Computed values

Q: What does DFT (r2SCAN) give for orthorhombic Ti2CN(010) [Cmmm] (10.6 Å thick layer)?
A: The surface energy σ is 1.61 J/m^2.

Task: estimate the DFT (r2SCAN) result for Mg_Be in anti-bixbyite Be3P2 (1-in-24 replacement).
Answer: substitution energy -0.16 eV

Task: estimate the DFT (r2SCAN) result for cubic ordered Ba0.5Sr0.5 [Pm-3m].
Answer: D(E) averaged from about 0.4 eV below to about 0.4 eV above EF 1.498 states/eV per atom, arithmetic mean of the Voigt and Reuss shear moduli 5.16 GPa, E_Hill 13.14 GPa, alloy formation energy referenced to the Im-3m phases of strontium and barium 5.854 meV atom⁻¹ and VRH Poisson's ratio 0.273

Task: estimate the r2SCAN+rVV10 result for Sb8TeSe4S7 [Pm] (remark: doubtful: it includes the strain energy of another functional's geometry).
Answer: mixing enthalpy with respect to Pm Sb8Se5S7 and Pm Sb8Te5S7 1.816 meV atom⁻¹

Task: estimate the PW91 result for V_Ge (q = 0) (site 2 of 2) in monoclinic Ge2SiN4 [Cc] (28-atom simulation cell).
Answer: net spin magnetisation per cell 4 μ_B and highest spin magnetic moment among all atomic sites 0.638 μ_B

Task: estimate the DFT (PBEsol) result for a sheet of AlGa3Te2SeS (remark: doubtful).
Answer: conduction band minimum below the vacuum level 4.13 eV

Q: What does DFT (PBEsol) give for marcasite-type RuAs2(100) (8.1 Å thick layer)?
A: The ⟨dNN⟩ is 2.391 Å, the film thickness (nucleus to nucleus) is 7.306 Å and the minimum atomic pair distance r_min is 2.361 Å.

Q: What does DFT (PBEsol) give for orthorhombic Zn2CdS3(100) [Cmc21] (17.8 Å thick layer)?
A: The calculated band gap is 1.96 eV.

Q: What does DFT (PBE) give for V_Hf (q = 0) (site 2 of 4) in monoclinic Hf4ZrCN4 [Cm] (30-atom supercell, referenced to the pure elements) (remark: doubtful: it includes the strain energy of another functional's geometry)?
A: The formation energy is 4.65 eV.

Q: What does DFT (PBE) give for the (100) surface of Ni2GeSi [Pmn21] (8.4 Å film)?
A: The D(E) averaged from about 0.2 eV below to about 0.2 eV above EF is 0.445 states/eV per atom.

Task: estimate the PET-MAD-S 1.6 (machine-learned potential) result for C_N (q = 0) in tetragonal Zr2CN [P4/nmm] (32-atom supercell, referenced to the pure elements).
Answer: formation energy 1.69 eV

Task: estimate the DFT (PBEsol) result for Zr_Hf in monoclinic HfO2 (25% Zr-doped).
Answer: calculated width of the largest electronic gap close to EF 3.809 eV and calculated gap between the highest occupied and lowest unoccupied levels 3.809 eV
Experimentally, undoped HfO2 (monoclinic, P21/c) has a band gap of 5.7 eV.

Q: What does DFT-LDA give for a free-standing 2D crystal of rhombohedral Bi2Te2Se [R-3m] (thickness of 2 layers)?
A: The calculated band gap is 0.39 eV.
In experiments on bulk Bi2Te2Se (R-3m), the band gap is 0.29 eV (maximum of Bi2Te3-Bi2Se3 alloy series, near this composition).

Task: estimate the DFT (PBEsol) result for Cd_In in chalcopyrite CuInSe2 (1-in-8 replacement).
Answer: substitution energy 0.24 eV

Task: estimate the r2SCAN+rVV10 result for the (010) face of nisbite (NiSb2) (9.4 Å thick layer).
Answer: D(E) averaged from about 0.2 eV below to about 0.2 eV above EF 0.509 states/eV per atom

Task: estimate the DFT (PBE) result for Si substituting for P (site 3 of 6) in TaNbP2 [Imm2] (8.33% Si).
Answer: a-axis lattice constant 3.358 Å, b-axis lattice constant 3.338 Å, c-axis length 34.28 Å, mean dopant–neighbour distance over the 6 closest atoms 2.562 Å and relative change in volume per atom 0.471 %

Task: estimate the DFT (PBE) result for tetragonal Al3PAs2 [I-4m2].
Answer: formation energy -0.53 eV per atom

Task: estimate the DFT (PBE) result for ScAlO3 perovskite(001) [Pnma] (7.5 Å thick layer).
Answer: ⟨dNN⟩ 1.926 Å, film thickness (nucleus to nucleus) 6.668 Å and minimum atomic pair distance r_min 1.845 Å

Q: What does DFT (PBE) give for tetragonal ordered Sn0.125Si0.25Ge0.625 [P-42m]?
A: The average volume per atom is 24.2 Å³ per atom.

Task: estimate the DFT (r2SCAN) result for tetragonal Zr2TiN3(110) [I4/mmm] (9.0 Å thick layer).
Answer: calculated band gap 0.00 eV

Q: What does DFT (PBEsol) give for As_Sb in AlSb (1-in-16 replacement)?
A: The a-axis lattice constant is 6.125 Å, the mean dopant–neighbour distance over the 4 closest atoms is 2.503 Å and the relative change in volume per atom is -1.489 %.

Q: What does DFT (r2SCAN) give for tetragonal RuIrCo3(110) [I4mm] (5.5 Å thick layer) (remark: doubtful: it includes the strain energy of another functional's geometry)?
A: The surface energy σ is 2.71 J/m^2.

Task: estimate the PBEsol+D3 result for rhombohedral ordered Mg0.2Cd0.8Se(11-20) [R3m] (8.7 Å thick layer).
Answer: calculated band gap 1.66 eV

Q: What does DFT (PBE) give for Ni_Fe in tetragonal Fe [I4/mmm] (doped with 6.25% nickel and biaxially strained by +3% in the (001) plane)?
A: The D(E) averaged from about 0.4 eV below to about 0.4 eV above EF is 0.927 states/eV per atom, the spin polarization near the Fermi level is -4.35 %, the net spin magnetisation per cell is 37.17 μ_B and the highest spin magnetic moment among all atomic sites is 2.476 μ_B.

Task: estimate the DFT (PBE) result for monoclinic ordered Cs0.5Rb0.5Cd4As3 [P2/m].
Answer: formation energy -0.27 eV per atom

Q: What does SCAN give for Si_C (q = 0) in tetragonal CSi7 [P-4m2] (supercell of 32 atoms, under carbon-rich conditions) (remark: doubtful: it includes the strain energy of another functional's geometry)?
A: The formation energy is -1.81 eV.

Q: What does DFT (PBEsol) give for tetragonal CoPtNi [I4mm]?
A: The longitudinal acoustic velocity (polycrystalline average) is 5.283 km/s, the vt (polycrystal) is 2.833 km/s and the elastic-constant Debye temperature TD is 410.1 K.

Q: What does DFT (PBEsol) give for a (110) film of PdHg (about 11 Å thick)?
A: The calculated band gap is 0.00 eV.

Q: What does MACE-MPA-0+D3(BJ) (machine-learned potential) give for tetragonal Y2BiSb3O8Br2 [I4mm]?
A: The formation energy is -2.26 eV per atom.

Task: estimate the PBE+D3 result for Si2CGe [R3m].
Answer: D(E) averaged from about 0.4 eV below to about 0.4 eV above EF 0.106 states/eV per atom

Q: What does DFT (PBEsol) give for Na_K in monoclinic K2SnCl6 [P21/c] (1-in-8 replacement)?
A: The a-axis lattice constant is 6.991 Å, the b-axis lattice constant is 7.306 Å, the c-axis length is 12.04 Å, the mean dopant–neighbour distance over the 8 closest atoms is 3.156 Å and the relative change in volume per atom is -0.224 %.

Q: What does MACE-MPA-0 (machine-learned potential) give for W_Hf in orthorhombic ordered Hf0.5Ti0.5Si2 [F222] (1-in-6 replacement)?
A: The substitution energy is 0.16 eV.